DFT results

[r²SCAN + a Boltzmann size-effect model] orthorhombic YPd (space group Cmcm, orthorhombic), J ∥ [10-1] on (101), single crystal, Fuchs-Sondheimer-type diffuse surfaces with p = 0 (remark: not checked against measurements; its bulk resistivity comes from a calculation that missed its lab check): ρ_film (5 nm, 295 K) = 26.4 micro-ohm cm, ρ_film (10 nm, 295 K) = 19.7 micro-ohm cm, ρ_film (20 nm, 295 K) = 16.0 micro-ohm cm
[r²SCAN + a Boltzmann size-effect model] LiAg2Ge (space group Fm-3m), (110) top surface, current in that plane and perpendicular to [1-10], single crystal with fully diffuse surfaces (remark: not checked against measurements; its bulk resistivity comes from a calculation that missed its lab check; the phonons aren't converged): ρ_film (5 nm, 295 K) = 24.4 micro-ohm cm, ρ_film (10 nm, 295 K) = 19.0 micro-ohm cm, ρ_film (20 nm, 295 K) = 16.1 micro-ohm cm
[r²SCAN + a Boltzmann size-effect model] cubic Zr3Al (space group Pm-3m, cubic), (110) single crystal, in-plane transport perpendicular to [001], fully diffuse surface scattering (p = 0) (remark: not checked against measurements; its bulk resistivity comes from a calculation that missed its lab check): ρ_film (5 nm, 295 K) = 48.4 micro-ohm cm, ρ_film (10 nm, 295 K) = 41.9 micro-ohm cm, ρ_film (20 nm, 295 K) = 38.7 micro-ohm cm
[r²SCAN + a Boltzmann size-effect model] tetragonal HfNi2Si2 (space group I4/mmm, tetragonal), (101) single crystal, in-plane transport perpendicular to [010], fully diffuse surface scattering (p = 0) (remark: not checked against measurements; its bulk resistivity comes from a calculation that missed its lab check): ρ_film (5 nm, 295 K) = 16.3 micro-ohm cm, ρ_film (10 nm, 295 K) = 12.6 micro-ohm cm, ρ_film (20 nm, 295 K) = 10.8 micro-ohm cm
[PBEsol + a Boltzmann size-effect model] rock-salt ZrN (space group Fm-3m, cubic), monocrystalline, zero surface specularity, mean over crystallographic orientations (remark: not checked against measurements; its bulk resistivity comes from a calculation that missed its lab check): ρ_film (5 nm, 295 K) = 17.2 micro-ohm cm, ρ_film (10 nm, 295 K) = 13.9 micro-ohm cm, ρ_film (20 nm, 295 K) = 12.3 micro-ohm cm, ρ_film (50 nm, 295 K) = 11.4 micro-ohm cm
[r²SCAN + a Boltzmann size-effect model] cubic LiRuIn2 (space group Fm-3m, cubic), monocrystalline, zero surface specularity, mean over crystallographic orientations (remark: not checked against measurements; its bulk resistivity comes from a calculation that missed its lab check): ρ_film (5 nm, 295 K) = 20.7 micro-ohm cm, ρ_film (10 nm, 295 K) = 16.0 micro-ohm cm, ρ_film (20 nm, 295 K) = 13.5 micro-ohm cm, ρ_film (50 nm, 295 K) = 12.1 micro-ohm cm
[RPBE + a Boltzmann size-effect model] hexagonal NbAu2 (space group P6/mmm, hexagonal), monocrystalline, zero surface specularity, mean over crystallographic orientations (remark: not checked against measurements; its bulk resistivity comes from a calculation that missed its lab check; the lattice has imaginary phonons at 295 K in one or more functionals): ρ_film (5 nm, 295 K) = 50.4 micro-ohm cm, ρ_film (10 nm, 295 K) = 38.6 micro-ohm cm, ρ_film (20 nm, 295 K) = 32.4 micro-ohm cm, ρ_film (50 nm, 295 K) = 28.7 micro-ohm cm
[r²SCAN + a Boltzmann size-effect model] orthorhombic Rh2Si (space group Pnma, orthorhombic), (110) single crystal, in-plane transport perpendicular to [1-10], fully diffuse surface scattering (p = 0) (remark: not checked against measurements; its bulk resistivity comes from a calculation that missed its lab check): ρ_film (5 nm, 295 K) = 51.4 micro-ohm cm, ρ_film (10 nm, 295 K) = 46.6 micro-ohm cm, ρ_film (20 nm, 295 K) = 44.3 micro-ohm cm
[r²SCAN + a Boltzmann size-effect model] Cu3Au-type VIr3, J ∥ [10-1] on (111), single crystal, Fuchs-Sondheimer-type diffuse surfaces with p = 0 (remark: not checked against measurements; its bulk resistivity comes from a calculation that missed its lab check): ρ_film (5 nm, 295 K) = 21.8 micro-ohm cm, ρ_film (10 nm, 295 K) = 16.4 micro-ohm cm, ρ_film (20 nm, 295 K) = 13.5 micro-ohm cm
[PBEsol + a Boltzmann size-effect model] hexagonal VB2, monocrystalline, zero surface specularity, mean over crystallographic orientations (remark: not checked against measurements; its bulk resistivity comes from a calculation that missed its lab check): ρ_film (5 nm, 295 K) = 14.0 micro-ohm cm, ρ_film (10 nm, 295 K) = 10.7 micro-ohm cm, ρ_film (20 nm, 295 K) = 8.95 micro-ohm cm, ρ_film (50 nm, 295 K) = 7.92 micro-ohm cm
[r²SCAN + a Boltzmann size-effect model] S-Al2CuMg, (100) single crystal, in-plane transport perpendicular to [001], fully diffuse surface scattering (p = 0) (remark: not checked against measurements; its bulk resistivity comes from a calculation that missed its lab check): ρ_film (5 nm, 295 K) = 19.7 micro-ohm cm, ρ_film (10 nm, 295 K) = 15.1 micro-ohm cm, ρ_film (20 nm, 295 K) = 12.1 micro-ohm cm
[r²SCAN + a Boltzmann size-effect model] L10 PdZn (space group P4/mmm, tetragonal), (101) single crystal, in-plane transport perpendicular to [010], fully diffuse surface scattering (p = 0) (remark: not checked against measurements; its bulk resistivity comes from a calculation that missed its lab check): ρ_film (5 nm, 295 K) = 9.30 micro-ohm cm, ρ_film (10 nm, 295 K) = 6.66 micro-ohm cm, ρ_film (20 nm, 295 K) = 5.16 micro-ohm cm
[r²SCAN + a Boltzmann size-effect model] AlB2-type ScB2, (0001) single crystal, in-plane transport perpendicular to [11-20], fully diffuse surface scattering (p = 0) (remark: not checked against measurements; its bulk resistivity comes from a calculation that missed its lab check): ρ_film (5 nm, 295 K) = 16.1 micro-ohm cm, ρ_film (10 nm, 295 K) = 12.3 micro-ohm cm, ρ_film (20 nm, 295 K) = 10.3 micro-ohm cm
[r²SCAN + a Boltzmann size-effect model] cubic ScRu3C (space group Pm-3m, cubic), J ∥ [001] on (110), single crystal, Fuchs-Sondheimer-type diffuse surfaces with p = 0 (remark: not checked against measurements; its bulk resistivity comes from a calculation that missed its lab check): ρ_film (5 nm, 295 K) = 27.1 micro-ohm cm, ρ_film (10 nm, 295 K) = 20.5 micro-ohm cm, ρ_film (20 nm, 295 K) = 16.7 micro-ohm cm
[PBEsol + a Boltzmann size-effect model] Ta3Be2 (space group P4/mbm), averaged over orientations, single crystal with fully diffuse surfaces (remark: not checked against measurements; its bulk resistivity comes from a calculation that missed its lab check; the phonons aren't converged): ρ_film (5 nm, 295 K) = 44.3 micro-ohm cm, ρ_film (10 nm, 295 K) = 39.3 micro-ohm cm, ρ_film (20 nm, 295 K) = 36.9 micro-ohm cm, ρ_film (50 nm, 295 K) = 35.5 micro-ohm cm
[r²SCAN + a Boltzmann size-effect model] orthorhombic Ca2MgPd2 (space group Immm, orthorhombic), monocrystalline, zero surface specularity, mean over crystallographic orientations (remark: not checked against measurements; its bulk resistivity comes from a calculation that missed its lab check): ρ_film (5 nm, 295 K) = 20.9 micro-ohm cm, ρ_film (10 nm, 295 K) = 14.5 micro-ohm cm, ρ_film (20 nm, 295 K) = 11.0 micro-ohm cm, ρ_film (50 nm, 295 K) = 8.67 micro-ohm cm
[PBEsol + a Boltzmann size-effect model] cubic PdAl (space group P2_13, cubic), monocrystalline, zero surface specularity, mean over crystallographic orientations (remark: not checked against measurements; its bulk resistivity comes from a calculation that missed its lab check; leaves out conduction by topological surface states): ρ_film (5 nm, 295 K) = 31.1 micro-ohm cm, ρ_film (10 nm, 295 K) = 22.7 micro-ohm cm, ρ_film (20 nm, 295 K) = 18.0 micro-ohm cm, ρ_film (50 nm, 295 K) = 15.1 micro-ohm cm
[r²SCAN + a Boltzmann size-effect model] cubic LiPdIn2 (space group Fm-3m, cubic), J ∥ [10-1] on (111), single crystal, Fuchs-Sondheimer-type diffuse surfaces with p = 0 (remark: not checked against measurements; its bulk resistivity comes from a calculation that missed its lab check): ρ_film (5 nm, 295 K) = 23.8 micro-ohm cm, ρ_film (10 nm, 295 K) = 16.8 micro-ohm cm, ρ_film (20 nm, 295 K) = 13.0 micro-ohm cm
[r²SCAN + a Boltzmann size-effect model] hexagonal YNi4B (space group P6/mmm, hexagonal), (10-11) single crystal, in-plane transport perpendicular to [-12-10], fully diffuse surface scattering (p = 0) (remark: not checked against measurements; its bulk resistivity comes from a calculation that missed its lab check): ρ_film (5 nm, 295 K) = 34.8 micro-ohm cm, ρ_film (10 nm, 295 K) = 24.9 micro-ohm cm, ρ_film (20 nm, 295 K) = 19.7 micro-ohm cm
[r²SCAN + a Boltzmann size-effect model] orthorhombic TiB (space group Pnma, orthorhombic), J ∥ [01-1] on (011), single crystal, Fuchs-Sondheimer-type diffuse surfaces with p = 0 (remark: not checked against measurements; its bulk resistivity comes from a calculation that missed its lab check): ρ_film (5 nm, 295 K) = 32.0 micro-ohm cm, ρ_film (10 nm, 295 K) = 25.1 micro-ohm cm, ρ_film (20 nm, 295 K) = 21.5 micro-ohm cm
[r²SCAN + a Boltzmann size-effect model] trigonal Ni2Ga3 (space group P-3m1, trigonal), (0001) single crystal, in-plane transport perpendicular to [11-20], fully diffuse surface scattering (p = 0) (remark: not checked against measurements; its bulk resistivity comes from a calculation that missed its lab check): ρ_film (5 nm, 295 K) = 15.5 micro-ohm cm, ρ_film (10 nm, 295 K) = 10.9 micro-ohm cm, ρ_film (20 nm, 295 K) = 8.41 micro-ohm cm
[r²SCAN + a Boltzmann size-effect model] hexagonal CaPd5 (space group P6/mmm, hexagonal), (0001) single crystal, in-plane transport perpendicular to [11-20], fully diffuse surface scattering (p = 0) (remark: not checked against measurements; its bulk resistivity comes from a calculation that missed its lab check): ρ_film (5 nm, 295 K) = 27.2 micro-ohm cm, ρ_film (10 nm, 295 K) = 24.7 micro-ohm cm, ρ_film (20 nm, 295 K) = 23.3 micro-ohm cm
[r²SCAN + a Boltzmann size-effect model] β1-NiZn (space group P4/mmm), (111) top surface, current in that plane and perpendicular to [1-10], single crystal with fully diffuse surfaces (remark: not checked against measurements; its bulk resistivity comes from a calculation that missed its lab check): ρ_film (5 nm, 295 K) = 9.40 micro-ohm cm, ρ_film (10 nm, 295 K) = 6.59 micro-ohm cm, ρ_film (20 nm, 295 K) = 4.94 micro-ohm cm
[r²SCAN + a Boltzmann size-effect model] hcp Ru (space group P63/mmc), (0001) top surface, current in that plane and perpendicular to [11-20], single crystal with fully diffuse surfaces: ρ_film (5 nm, 295 K) = 10.6 micro-ohm cm, ρ_film (10 nm, 295 K) = 8.93 micro-ohm cm, ρ_film (20 nm, 295 K) = 7.97 micro-ohm cm
[RPBE + a Boltzmann size-effect model] hexagonal ScRu2 (space group P6_3/mmc, hexagonal), monocrystalline, zero surface specularity, mean over crystallographic orientations (remark: not checked against measurements; its bulk resistivity comes from a calculation that missed its lab check): ρ_film (5 nm, 295 K) = 82.4 micro-ohm cm, ρ_film (10 nm, 295 K) = 76.0 micro-ohm cm, ρ_film (20 nm, 295 K) = 73.0 micro-ohm cm, ρ_film (50 nm, 295 K) = 71.3 micro-ohm cm
[r²SCAN + a Boltzmann size-effect model] cubic Li2PdGa (space group F-43m, cubic), monocrystalline, zero surface specularity, mean over crystallographic orientations (remark: not checked against measurements; its bulk resistivity comes from a calculation that missed its lab check): ρ_film (5 nm, 295 K) = 16.4 micro-ohm cm, ρ_film (10 nm, 295 K) = 12.6 micro-ohm cm, ρ_film (20 nm, 295 K) = 10.5 micro-ohm cm, ρ_film (50 nm, 295 K) = 9.36 micro-ohm cm
[r²SCAN + a Boltzmann size-effect model] orthorhombic Ni5Al3 (space group Cmmm, orthorhombic), top surface (110), transport along [001], monocrystalline, completely diffuse boundary scattering, cell chosen with a < b (remark: not checked against measurements; its bulk resistivity comes from a calculation that missed its lab check): ρ_film (5 nm, 295 K) = 21.2 micro-ohm cm, ρ_film (10 nm, 295 K) = 16.2 micro-ohm cm, ρ_film (20 nm, 295 K) = 13.5 micro-ohm cm
[r²SCAN + a Boltzmann size-effect model] AuAl (space group P21/m), (100) top surface, current along [010], single crystal with fully diffuse surfaces (remark: not checked against measurements; its bulk resistivity comes from a calculation that missed its lab check): ρ_film (5 nm, 295 K) = 24.5 micro-ohm cm, ρ_film (10 nm, 295 K) = 19.5 micro-ohm cm, ρ_film (20 nm, 295 K) = 16.8 micro-ohm cm
[r²SCAN + a Boltzmann size-effect model] L10 MgIn, J ∥ [001] on (110), single crystal, Fuchs-Sondheimer-type diffuse surfaces with p = 0 (remark: not checked against measurements; its bulk resistivity comes from a calculation that missed its lab check): ρ_film (5 nm, 295 K) = 13.5 micro-ohm cm, ρ_film (10 nm, 295 K) = 9.99 micro-ohm cm, ρ_film (20 nm, 295 K) = 8.00 micro-ohm cm
[r²SCAN + a Boltzmann size-effect model] C15 ZrMo2 (space group Fd-3m), (001) top surface, current in that plane and perpendicular to [110], single crystal with fully diffuse surfaces (remark: not checked against measurements; its bulk resistivity comes from a calculation that missed its lab check): ρ_film (5 nm, 295 K) = 24.1 micro-ohm cm, ρ_film (10 nm, 295 K) = 18.8 micro-ohm cm, ρ_film (20 nm, 295 K) = 15.8 micro-ohm cm
[r²SCAN + a Boltzmann size-effect model] D022 Al3Hf (space group I4/mmm, tetragonal), Al3Ti-type (D0_22) monocrystal with (101) top facet, current flow in the plane of that facet and normal to [010], zero surface specularity (remark: not checked against measurements; its bulk resistivity comes from a calculation that missed its lab check): ρ_film (5 nm, 295 K) = 24.9 micro-ohm cm, ρ_film (10 nm, 295 K) = 17.6 micro-ohm cm, ρ_film (20 nm, 295 K) = 13.7 micro-ohm cm
[PBEsol + a Boltzmann size-effect model] bcc Ta, monocrystalline, zero surface specularity, mean over crystallographic orientations: ρ_film (5 nm, 295 K) = 16.1 micro-ohm cm, ρ_film (10 nm, 295 K) = 14.0 micro-ohm cm, ρ_film (20 nm, 295 K) = 13.0 micro-ohm cm, ρ_film (50 nm, 295 K) = 12.5 micro-ohm cm